First-principles data

At the r²SCAN level, the (110) facet of GeSi₂₆C₂₇ (F4̄3m) (remark: may be polar) shows a surface formation energy of 3.16 J/m².

According to r2SCAN+rVV10, the (10-1) surface of N6S5 (C2/c) has a surface formation energy of 0.16 J/m².

At the r2SCAN+rVV10 level, the (100) facet of SnSe₃ (P2₁/m) shows a surface formation energy of 0.28 J/m².

According to r²SCAN, the (221) facet of Nb₂TaSi₂ (P4/mbm) has a surface formation energy of 2.24 J/m².

At the r²SCAN level, the (311) facet of ZnOsSc₂ (Fm3̄m) shows a surface formation energy of 1.80 J/m².

At the r²SCAN level, the (11-3) surface of SrRh3P2 (C2/m) shows a surface formation energy of 1.19 J/m².

At the r2SCAN+U+rVV10 level, the (010) surface of Ti3VO8 (C222) shows a surface formation energy of 0.94 J/m².

At the r²SCAN level, the (110) surface of Ti2GeO6 (P42/mnm) shows a surface formation energy of 0.71 J/m².

At the r²SCAN level, the (100) facet of Ga₃V₁₂Ge (Pmmm) shows a surface formation energy of 2.23 J/m².

According to r2SCAN+rVV10, the (111̄) facet of Zn₂Si₂SbAs₃ (C2) has a surface formation energy of 0.84 J/m².

According to r²SCAN, the (112) facet of IrCeSi₃ (I4mm) has a surface formation energy of 1.48 J/m².

At the rev-vdW-DF2 level, the (10-10) surface of 1T-MoS2 (P-3m1) (remark: perhaps lowered by a distortion) shows a surface formation energy of 0.37 J/m².

At the r²SCAN level, the (111) facet of ZrMg₁₅Si₁₆O₄₈ (Cmm2) shows a surface formation energy of 0.82 J/m².

According to r²SCAN, the (012) facet of AuSrRaSi₃ (Fmmm) has a surface formation energy of 0.72 J/m².

According to r²SCAN, the (010) facet of FeB₂O₄ (Pbcn) has a surface formation energy of 0.55 J/m².

At the r²SCAN level, the (100) facet of Ca₄Sb₂Te (I4̄2d) shows a surface formation energy of 0.57 J/m².